Within DFT-PBE, AuIn$_4$ [Ccce] (-1.5% biaxial strain in the (001) plane) is found to have a distance from Au to its farthest first-shell neighbor of 2.896 Å and an out-of-plane strain ε$_⊥$ for the (001) orientation of 1.263 %.
Within DFT-r2SCAN, BaSr$_2$Zr$_3$O$_9$ [P$\bar{3}$m1] (remark: without LO-TO splitting) is found to have a maximum zone-center phonon frequency (no LO-TO splitting) of 820 1/cm.
Li2O [Fm-3m] (+2.4% biaxial strain in the (001) plane) was studied in rigid-ion Morse (force field), where its strain energy E$_s$ equals 4.853 meV atom⁻¹ and its half-trace of the in-plane stress tensor (compression negative) equals 3.885 GPa.
Within WC, BaCdSn$_2$O$_6$ [R3] (remark: doubtful: it includes the strain energy of another functional's geometry) is found to have a heat of formation of -1.83 eV/atom.
TaMoSe4 [P-6m2] (+1% biaxial strain in the (0001) plane) was studied in PBE+D3(BJ), where its unit-cell edge length a equals 3.396 Å, its c lattice constant equals 12.36 Å, its density equals 7.976 g/cm³, its ⟨d$_{NN}$⟩ equals 2.567 Å, its smallest first-neighbour distance of tantalum equals 2.587 Å and its distance from Ta to its farthest first-shell neighbor equals 2.587 Å.
Within DFT-PBE, L10 PtHg is found to have a density of states N(E) averaged over approximately E$_F$ ± 0.2 eV of 0.281 states/eV per atom.
Within GW (G0W0@PBE), InGa3Al2P6 [Pm] (+0.5% uniaxial strain along [010]) is found to have a calculated energy gap of 2.18 eV.
ordered HfSe$_{1.5}$Te$_{0.5}$ [Cm] (P3m1 order) was studied in PBE+D3(BJ), where its density equals 7.897 g/cm³ and its ⟨d$_{NN}$⟩ equals 2.700 Å.
Within DFT-PBE, KLaZr2O6 [Pmm2] is found to have an electron effective mass m* of 0.83 m_0.
SnGeSc₄Te₈ [C222, orthorhombic] (+2% isotropic strain within the (001) plane) was studied in PET-OMAD-S (machine-learned potential), where its volume per atom equals 29.6 A^3/atom.
Within DFT-PBE, ordered Hf$_{0.5}$Ti$_{0.5}$O$_2$ [P2$_1$/m] (on the lattice of HfZrO4) (remark: doubtful) is found to have an electron effective mass m* of 3.88 m_0.
Within PBE+D3, indium monosulfide (InS) [P$\bar{6}$m2] (remark: doubtful: it includes the strain energy of another functional's geometry) is found to have a heat of formation of -0.61 eV/atom. Measurements on InS (Pnnm) find a formation enthalpy of -138.1 kJ/mol, or -0.7157 eV/atom (298.15 K).
In$_6$GaAlN$_8$ [Pm] (-1.5% biaxial strain in the (001) plane) was studied in GFN1-xTB (tight binding), where its volume per atom equals 15.8 A^3/atom.
Within r2SCAN+D3(BJ), AlBN$_2$ [Pmm2] (at 1 GPa) is found to have a distance from N to its farthest first-shell neighbor of 1.741 Å and a relative volume change of -3.013 %.
CsFeRhF6 [Imma] was studied in PBE+U, where its volume per atom equals 16.9 A^3/atom.
RuIrO4 [P21/c] (-4.5% biaxial strain in the (001) plane) was studied in DFT-r2SCAN, where its density of states N(E) averaged over approximately E$_F$ ± 0.4 eV equals 0.529 states/eV per atom, its strain energy E$_s$ equals 66.96 meV atom⁻¹ and its half-trace of the in-plane stress tensor (compression negative) equals -24.85 GPa.
Within rev-vdW-DF2, MoSeTe [P$\bar{6}$m2] is found to have a volume per atom of 22.8 A^3/atom.
Within DFT-PBEsol, Hf$_2$ZrTiO$_8$ [P2/m] (+1% uniaxial strain along [001]) (remark: doubtful) is found to have an electron effective mass m* of 1.49 m_0.
MgPt$_4$Sn [F$\bar{4}$3m] was studied in SevenNet-0 (machine-learned potential), where its G$_{Hill}$ equals 18.20 GPa, its isotropic Young's modulus in the Voigt–Reuss–Hill (VRH) scheme equals 52.62 GPa, its C11 equals 171.0 GPa, its C12 equals 155.8 GPa and its C44 equals 32.20 GPa.
In$_6$GaSb [P$\bar{6}$m2] was studied in PET-OMAD-S (machine-learned potential), where its heat of formation equals 0.04 eV/atom.
MnCoAsBr [P3m1] (at 4 GPa) was studied in DFT-PBEsol, where its magnetic moment per atom equals 0.62 μB per atom.
Within PBEsol+D3(BJ), In$_2$Ga$_2$PAs$_2$Sb [Pmm2] (-1.6% uniaxial strain along [001]) (remark: doubtful: the gap is so narrow that the bands may be crossed or inverted) is found to have a calculated direct gap E$_g$,dir of 0.025 eV.
Within LDA (VWN), LiNbO3-type magnesium metasilicate is found to have a calculated direct gap E$_g$,dir of 5.519 eV. When MgSiO3 (enstatite, Pbca) is measured, the band gap is 8.8 eV (300 K, normal-incidence specular reflectance).
Within SevenNet-l3i5+D3(BJ) (machine-learned potential), ZnAl2SnO6 [P-3m1] (-2% biaxial strain in the (0001) plane) (remark: without LO-TO splitting) is found to have a maximum zone-center phonon frequency (no LO-TO splitting) of 892 1/cm.